ZnCu₃S₄ (space group P4̄3m) / r²SCAN / calculated band gap 0.0 eV
Zr₄CuNi (space group I422) / r²SCAN / bulk modulus 118 GPa
Cu₂CdGeS₃Se (space group Cm) / HSE (remark: doubtful: two programs disagree under PBEsol) / hole mass (harmonic mean over directions) 0.457 m_e
GdMnRuPb2 (space group I-4m2) / PET-OMat-S (machine-learned potential) / volume 23 Å³ per atom
tritin tetroxide (space group P2₁/c), +3% biaxial strain in the (100) plane, other dimensions held / SG4 / calculated smallest direct gap 2.261 eV
SrLa₂Se₂F₄ (space group I4/mmm) / SevenNet-0+D3(BJ) (machine-learned potential) / shear modulus (Hill average) 31.18 GPa / Young's modulus (Hill average) 80.57 GPa / elastic constant C11 113.7 GPa / elastic constant C12 40.67 GPa / elastic constant C13 45.59 GPa / elastic constant C33 91.22 GPa
Hf₄SnS₉Se (space group P3m1), at 6 GPa / HSE06+D3 / calculated smallest direct gap 2.140 eV / hole mass (harmonic mean over directions) 0.315 m_e
Rb₂NbCl₆ (space group Fm3̄m) / r²SCAN / formation energy -1.9 eV per atom [experiment: formation enthalpy = -1619 kJ/mol, or -1.864 eV/atom]